{"formula": "TaN", "sg": "P-6m2", "case": "interstitial rhodium atom (Rh_i)", "xc": "r2SCAN", "QTAIM atomic charge q(Rh) [e]": -0.71, "local magnetic moment on Rh [Bohr magnetons]": 0, "relaxation volume ΔV_rel [Å3]": 22.8, "minimum Rh-N distance [Å]": 1.93, "minimum Rh-Ta distance [Å]": 2.32}
{"formula": "an extra Rh atom in amorphous Zr2Al2O7", "case": "charge 0, mean over cells' lowest sites", "xc": "r2SCAN", "remark": "a learned potential made the glass", "electrons lost by Rh according to Bader charge analysis [e]": 0.22, "N↑ − N↓ [Bohr magnetons]": 1}
{"formula": "bare Rh(111) surface", "case": "surface Rh atom (bonded to 9 Rh, and to Cl of the adsorbate; level with the adsorbate-free surface's top heavy atom; one of 6 alike) beside intact adsorbed WCl6, θ = 1.01 nm⁻²", "xc": "r²SCAN on r²SCAN+rVV10 geometries", "remark": "at best metastable, as a reacted form is lower", "Q_Bader of Rh (ground state) [e]": 0.07, "Bader charge on core-ionised Rh, counting the hole's positive charge [e]": -0.06, "highest minus lowest initial-state Rh 3d5/2 core-level shift (CLS) among like atoms [eV]": 0.14}
{"formula": "MoP", "sg": "P-6m2", "case": "Rh on Mo's site", "xc": "r2SCAN", "QTAIM atomic charge q(Rh) [e]": -0.06, "local magnetic moment on Rh [Bohr magnetons]": 0.22, "relaxation volume ΔV_rel [Å3]": 0.1, "minimum Rh-P distance [Å]": 2.47, "minimum Rh-Mo distance [Å]": 3.15}
{"formula": "an extra Rh atom in amorphous LaAlO3", "case": "charge +1, mean over cells", "xc": "r2SCAN", "remark": "a learned potential made the glass", "Bader net charge q_B of Rh at the top of the migration barrier [e]": 0.44, "N↑ − N↓ at the saddle point of migration [Bohr magnetons]": 0.0, "distance from Rh to its nearest atom at the transition state of migration [Å]": 2.00, "strain energy of the amorphous host at the migration saddle point [eV]": 2.42}